First-principles data

ScZrF6 in Fm-3m, #225, Nb_Zr, 1/4 substitution / PBEsol / substitution energy: 3.22 eV
HfTi2GeO8 in Cm, #8, In_Ti (5-fold site), 1/6 substitution / r2SCAN / substitution energy: 6.35 eV
Cd5S3Te2 in Cm, #8, Cl_S (site 3 of 3), 1/9 substitution / PBEsol / substitution energy: 0.49 eV
Ti3Sn in Pm-3m, #221, Ce_Ti, 1/24 substitution / r2SCAN / substitution energy: 0.56 eV
Na2CaPbCl6 in R3, #146, Se_Cl (site 2 of 2), 1/18 substitution / r²SCAN+rVV10 / substitution energy: 3.14 eV
Ga7P3As4 in Imm2, Sn substituting for Ga (site 4 of 7), 1 in 14 / HSE06 / substitution energy: 2.02 eV
Nb2C in P-3m1, Al substituting for Nb, 1 in 18 / MACE-MPA-0 (machine-learned potential) / substitution energy: 1.36 eV
Au2Pd3Sn2 in C2/m, #12, Cd_Au, 1/8 substitution / PET-OMat-S (machine-learned potential) / substitution energy: -0.13 eV
Hf2RuRh in Fm-3m, #225, Pd_Rh, 1/8 substitution / r²SCAN+rVV10 / substitution energy: 0.63 eV
ZrTaC2 in R-3m, #166, Ti_Zr, 1/8 substitution / r2SCAN / substitution energy: 0.29 eV
Fr3Cu3As2 in R-3m, #166, Ge_As, 1/8 substitution / HSE06 / substitution energy: 1.90 eV
MgRh2Pt in P4/mmm, Pb substituting for Mg, 1 in 8 / r²SCAN+SOC / substitution energy: 1.79 eV
Ba2CoAgN in P4/mmm, B substituting for N, 1 in 6 / r2SCAN / substitution energy: 2.76 eV
HfPt2SSe5 in P3m1, #156, Te_Se (site 5 of 5), 1/20 substitution / HSE06+D3(BJ) / substitution energy: 0.87 eV
SrCaMnSe3 in Cmcm, Ag substituting for Mn, 1 in 6 / HSE06 (remark: not the ground state; doubtful: it includes the strain energy of another functional's geometry) / substitution energy: 2.37 eV
TaPtSe2Te2 in P-3m1, #164, Bi_Se, 1/8 substitution / optB88-vdW / substitution energy: 0.70 eV